Computed values

ordered W₀.₃₇₅Mo₀.₆₂₅ (space group C2)
functional: DFT-PBEsol
volume: 15.4 A^3/atom